Calculated properties

crystal, space group, case, functional, remark, result
CuAlCl4, I-4, -, SG4, -, formation energy -1.10 eV per atom
KNa₂PO₃S, "Cm, No. 8", "biaxial ε_∥ = -0.5%, (001) plane", r2SCAN+D3(BJ), -, direction-averaged optical dielectric constant 2.650; direction-averaged n(0) 1.628
Zr₃Cu₂, "I4/mmm, No. 139", -, HSE12s+SOC, -, mean density of states in a window of roughly ±0.2 eV centred on E_F 0.700 states/eV per atom
Sr₃Ag₂Cd₂P₄, "P-3m1, No. 164", -, r²SCAN, -, cell volume per atom 23.6 Å^3/atom
CdZn3S3Te, P3m1, -0.75% uniaxial strain along [1-100], HSE06, without LO-TO splitting, ω_max(Γ) 333 cm-1
BaSrZn2O4, Pmn21, -, GGA-PBEsol, -, isotropic aggregate V_S 2.827 km/s; θ_D from the mean sound velocity 386.4 K
VTaP2, P-3m1, -, PET-OMat-S (machine-learned potential), -, cell volume per atom 14.6 Å^3/atom
AgGa₂AsS₂, "I-4m2, No. 119", under 1 GPa pressure, GGA-PBEsol, -, lowest optical phonon frequency at Γ (imaginary shown as negative) 40.71 cm-1